formula; symmetry; theory; remark; hole mass (harmonic mean over directions) [m_e]
Ba2BiNbO6; Pmm2; PBEsol; doubtful; 1.019